ZB AsGa, nitrogen–oxygen complex (N_{As}–O_{As}), charge +1, Cs symmetry, local vibrational mode: the 5th highest of 6
functional: r²SCAN
isotope shift of the harmonic wavenumber (¹⁸O in place of ¹⁶O at the defect's O): -21.0 cm-1

wurtzite OZn (P6_3mc, #186), lithium–silicon complex (Li_{Zn}–Si_{Zn}), charge +1, Cs symmetry, local vibrational mode: the 8th highest of 8 found about its light atoms, in a phonon gap
functional: r²SCAN
remark: its lab check passed, but had no case like this; further local modes may be missing
isotope shift of the harmonic wavenumber (³⁰Si in place of ²⁸Si at the defect's Si): -0.2 cm-1
isotope shift of the harmonic wavenumber (⁶Li in place of ⁷Li at the defect's Li): 1.4 cm-1

alpha-quartz GeO2 (P3_121, #152), boron substituting for germanium (B_{Ge}), charge -1, C2 symmetry, local vibrational mode: the highest of 4, in a phonon gap
functional: r²SCAN
remark: its lab check passed, but had no case like this
isotope shift of the harmonic wavenumber (¹⁰B in place of ¹¹B at the defect's B): 16.7 cm-1

CuAu-I ordered In0.5Ga0.5As, silicon–vacancy complex (Si_{Ga}–V_{As}), In and Ga in alternate (001) planes (the real alloy is mostly random), charge 0, Cs symmetry, local vibrational mode: the 3rd highest of 3
functional: r²SCAN
remark: may lie within the host's longitudinal optical band
isotope shift of the harmonic wavenumber (³⁰Si in place of ²⁸Si at the defect's Si): -5.5 cm-1

ferroelectric orthorhombic HfO2, scandium–hydrogen complex (Sc_{Hf}–H_{i}), charge 0, C1 symmetry, local vibrational mode: the highest of 3, mainly a stretch of O-H
functional: r²SCAN
isotope shift of the harmonic wavenumber (D in place of the defect's H): -988.9 cm-1
harmonic H/D wavenumber ratio (D in place of the defect's H): 1.376
isotope shift of the harmonic wavenumber (¹⁸O in place of ¹⁶O at an O 0.97 Å from the defect's H): -11.2 cm-1

wurtzite AlN, yttrium–nitrogen complex (Y_{Al}–N_{i}), charge +2, C1 symmetry, local vibrational mode: the only one, mainly a stretch of N-N
functional: r²SCAN
isotope shift of the harmonic wavenumber (¹⁵N in place of ¹⁴N at the defect's N): -31.0 cm-1
isotope shift of the harmonic wavenumber (¹⁵N in place of ¹⁴N at an N 1.20 Å from the defect's N): -27.6 cm-1

wurtzite GaN (P6_3mc, #186), boron–nitrogen complex (B_{Ga}–N_{i}), charge -1, Cs symmetry, local vibrational mode: the 10th highest of 10, in a phonon gap
functional: r²SCAN
remark: its lab check passed, but had no case like this
isotope shift of the harmonic wavenumber (¹⁰B in place of ¹¹B at the defect's B): 1.0 cm-1
isotope shift of the harmonic wavenumber (¹⁵N in place of ¹⁴N at the defect's N): -1.8 cm-1

monoclinic O2Zr (P2_1/c, #14), silicon–fluorine complex (Si_{Zr}–F_{i}), charge -1, C1 symmetry, local vibrational mode: the 3rd highest of 4
functional: r²SCAN
remark: its lab check passed, but had no case like this
isotope shift of the harmonic wavenumber (³⁰Si in place of ²⁸Si at the defect's Si): -7.4 cm-1
isotope shift of the harmonic wavenumber (¹⁸O in place of ¹⁶O at an O 1.60 Å from the defect's Si): -23.5 cm-1